Simulation summary

r²SCAN+U run on monoclinic TlFeO4C (P21/c) finished: formation energy = -1.46 eV/atom
r2SCAN run on trigonal Al2BeC2 (P-3m1) finished: formation energy = 0.18 eV/atom
r2SCAN run on monoclinic WTi2CoN5 (C2/m) finished: formation energy = -0.92 eV/atom
r2SCAN run on tetragonal CoSrSb2S5 (P4/mbm) finished: formation energy = -0.64 eV/atom
r²SCAN+rVV10 run on monoclinic Sn3O5 (C2/c) finished: formation energy = -1.81 eV/atom
r2SCAN run on orthorhombic Nb4Ge3 (Pnma) finished: formation energy = -0.46 eV/atom
r²SCAN+U run on monoclinic NbGaCoO6 (P2/c) finished: formation energy = -2.05 eV/atom
r²SCAN+rVV10 run on InAlSn3N4 (P3m1) finished: formation energy = -0.34 eV/atom
r2SCAN run on hexagonal MnGe (P63/mmc) finished: formation energy = -0.12 eV/atom
r²SCAN+rVV10 run on cubic Be7C2N2 (Fd-3m) finished: formation energy = -0.65 eV/atom
rev-vdW-DF2 run on In2Sb2S (R-3m) finished: formation energy = 0.01 eV/atom
r²SCAN+rVV10 run on orthorhombic Rh2Mn2MgP4 (Cmcm) finished: formation energy = -0.62 eV/atom